DFT results

| Crystal | Space group | Theory | Electron effective mass [m_0] |
|---|---|---|---|
| Sr4N2AtBr | R-3m | r2SCAN+rVV10 | 0.39 |
| S₄SiSnSr | P2₁/m, no. 11 | DFT-r2SCAN | 0.93 |
| Mg₄OP₂ | I4/mmm, no. 139 | DFT-r2SCAN | 0.34 |
| KAg2InCl6 | R3 | r2SCAN+rVV10 | 0.45 |